Crystal, Case, Method, Remark, Result
Ge-Si bond breaking by HF2⁻(aq) in SiGe modeled as a GeH2(SiH3)-SiH3 cluster, "reactants plus 6 explicit H2O, etchant conc. 1 M, direct non-adduct route", LC-ωPBE-D3(BJ)/SMD//B3LYP-D4, this method missed its lab check; ωB97M-V's barriers for Ge and SiGe are far above those from measured etch rates, "ΔG‡(25 °C, largest rise from reactants or any earlier minimum) 171.1 kJ/mol; log10(k_Eyring/s⁻¹) per bond at 25 °C with 1 mol/L etchant -17.2"
the aqueous cleavage of the Si-Ge bond of SiH2(GeH3)-GeH3 (a cluster model of SiGe) by HF2⁻, "2 further explicit waters, etchant at 1 mol/L, associative path", ωB97M-V/C-PCM//B3LYP-D4, this method missed its lab check; ωB97M-V's barriers for Ge and SiGe are far above those from measured etch rates, "ΔG‡(25 °C, largest rise from reactants or any earlier minimum) 83.6 kJ/mol; log10(k_Eyring/s⁻¹) per bond at 25 °C with 1 mol/L etchant -1.9"
"Si-Si bond breaking in SiHF-Si by F⁻/NH4⁺ in water, edge site, ten-atom Si cage with H termination, (100)-face cluster model", "extra explicit H2O: 3, etchant: 1 mol/L, preassociated, mechanism: associative", ωB97M-V/SMD//B3LYP-D4, "this method missed its lab check; B3LYP-D4 and ωB97M-V disagree, so the saddle may be misplaced", "ΔG‡(25 °C, largest rise from reactants or any earlier minimum) 53.4 kJ/mol; log10 of the per-bond transition state theory rate in s⁻¹ at 25 °C with 1 M preformed etchant complex 3.4"
"Si–O bond scission in Si(CH3)F2-OSiH3, a molecular model of low-k organosilicate glass, via acidic hydrolysis with H3O⁺ in water", "associative attack at 1 molar etchant, with 3 more water molecules included explicitly", DLPNO-CCSD(T)/CBS//B3LYP-D4 plus ωB97M-V/SMD solvation, "this method missed its lab check; probably too high, as the hydronium must stay beside the bond", "ΔG‡(25 °C, largest rise from reactants or any earlier minimum) 105.8 kJ/mol; log10(k_Eyring/s⁻¹) per bond at 25 °C with 1 mol/L etchant -5.7"
the aqueous cleavage of the Si-Si bond of SiH2F-SiH3 (a cluster model of silicon) by OH⁻, "3 further explicit waters, etchant at 1 mol/L, an alternative to the lowest path found, associative path", PBE0-D3(BJ)/SMD//B3LYP-D4, "this method missed its lab check; rough, as a constrained structure stands in for a saddle", "ΔG‡(25 °C, largest rise from reactants or any earlier minimum) 32.5 kJ/mol"
germanium–fluorine bond cleavage in Ge(OH)3-F by HF under aqueous conditions, "with 3 extra explicit water molecules and 1 M etchant, via an associative route other than the lowest route identified", PBE0-D3(BJ)/SMD//B3LYP-D4, this method missed its lab check, "ΔG‡(25 °C, largest rise from reactants or any earlier minimum) 39.7 kJ/mol"
the aqueous cleavage of the Si-Si bond of Si(NH2)3-SiH3 (a cluster model of silicon-rich nitride) by water, "3 further explicit waters, in pure water, associative path", r2SCAN-D4/SMD//B3LYP-D4, this method missed its lab check, "ΔG‡(25 °C, largest rise from reactants or any earlier minimum) 72.2 kJ/mol; log10(k_Eyring/s⁻¹) per bond at 25 °C in pure water 0.2"
reaction of Si(SiH3)(OH)2-H with H3O⁺ in water that cleaves the Si-H bond by acid hydrolysis (cluster model of silicon), "reactants plus 3 explicit H2O, etchant conc. 1 M, direct non-adduct route", PBE0-D3(BJ)/SMD//B3LYP-D4, "this method missed its lab check; probably too high, as the hydronium must stay beside the bond", "ΔG‡(25 °C, largest rise from reactants or any earlier minimum) 104.5 kJ/mol; log10(k_Eyring/s⁻¹) per bond at 25 °C with 1 mol/L etchant -5.5"